Computed values

## CCHCHC(O)CHC on Ru(10-15)
optB88-vdW//rev-vdW-DF2 results
remark: the same calculation in rev-vdW-DF2 missed its lab check
formation energy (against CH4(g), H2O(g) and H2(g)): 5.53 eV

## atom of oxygen bound to the silicon-terminated (111) face of CoSi2 already covered with 5.4 SiCl units per square nanometer, surface cell area 1.12 nm²
r2SCAN+rVV10//rev-vdW-DF2 results
remark: the same calculation in rev-vdW-DF2 missed its lab check on clean surfaces
formation energy (against H2O(g) and H2(g)): -0.11 eV
change in adsorption energy from the clean surface (positive if weaker): 0.02 eV

## interstitial F in amorphous Ga-Zn oxide (Ga:Zn = 1:5), mean over sites, Fermi level at the conduction band minimum, against ½F2
HISS results
remark: a learned potential made the glass; not checked against measurements
formation energy (charge -1): -4.12 eV

## SiOH on Mo(110)
optB88-vdW//rev-vdW-DF2 results
remark: the same calculation in rev-vdW-DF2 missed its lab check
formation energy (against H2O(g), SiH4(g) and H2(g)): -2.22 eV